Computed values

PBEsol run on La2ZrRh4Sb3 (P-4m2), neutral v_La, 30-atom host supercell, chemical potentials taken from the elemental phases finished: defect formation energy = 3.89 eV
PBEsol run on BaLa4FeCu4O13 (P4/m), neutral v_La, 46-atom host supercell, chemical potentials taken from the elemental phases finished: defect formation energy = 8.97 eV
MACE-MPA-0 (machine-learned potential) run on Au3Ag (P6_3/mmc), neutral v_Au, supercell size: 24 atoms, chemical potential limit: Ag-rich finished: defect formation energy = 0.57 eV
PBEsol run on chalcopyrite AgAlS2 (I-42d), neutral Ag vacancy, 40-atom cell, from the pure elements finished: defect formation energy = 1.12 eV
r²SCAN run on Ti2Cr2CN3 (R-3m), neutral C_N (next to 6 Ti), 32-atom host supercell, chemical potentials taken from the elemental phases finished: defect formation energy = 1.63 eV
MS-PBEl run on Sc2AgSi2 (P4/mbm), neutral Xe interstitial, 30-atom cell, from the pure elements (remark: doubtful: it includes the strain energy of another functional's geometry) finished: defect formation energy = 7.19 eV
optB88-vdW run on In7P2As2Sb3 (I-4m2), neutral As_i, 28-atom host supercell, chemical potentials taken from the elemental phases (remark: doubtful: it includes the strain energy of another functional's geometry) finished: defect formation energy = 2.38 eV
PET-OMat-S (machine-learned potential) run on Y3Au4Si4 (Immm), neutral Au-on-Si antisite (3-fold site), 33-atom cell, from the pure elements finished: defect formation energy = 0.76 eV
N12 run on Sc2ZrPd3 (P4/mmm), neutral B_i, 24-atom host supercell, chemical potentials taken from the elemental phases (remark: doubtful: it includes the strain energy of another functional's geometry) finished: defect formation energy = -0.81 eV
PET-OMat-S (machine-learned potential) run on hafnium diantimonide (HfSb2) (P4/nmm), neutral v_Sb (5-fold site), supercell size: 24 atoms, chemical potential limit: Sb-rich finished: defect formation energy = 2.33 eV
r²SCAN run on Mg2MnSe3 (Cm), neutral v_Mg, 30-atom host supercell, chemical potentials taken from the elemental phases (remark: not the ground state) finished: defect formation energy = 4.75 eV
r²SCAN run on Ca2Ni2GaC (Immm), neutral C vacancy, 24-atom cell, from the pure elements finished: defect formation energy = 1.18 eV
r²SCAN+D4 run on In8P3As5 (R3m), neutral v_In (site 5 of 8), 48-atom host supercell, chemical potentials taken from the elemental phases (remark: doubtful: it includes the strain energy of another functional's geometry) finished: defect formation energy = 4.13 eV
PBEsol run on Rb6AlSb3 (P21/m), neutral Sb vacancy (8-fold site), 40-atom cell, from the pure elements finished: defect formation energy = 2.35 eV
r²SCAN run on HfSn2Pt2S10 (P3m1), neutral S vacancy (site 10 of 10), 45-atom cell, from the pure elements (remark: doubtful: it includes the strain energy of another functional's geometry) finished: defect formation energy = 4.30 eV
MACE-MPA-0 (machine-learned potential) run on Fe6GeSi (P4/mmm), neutral v_Si, 32-atom host supercell, chemical potentials taken from the elemental phases finished: defect formation energy = 3.05 eV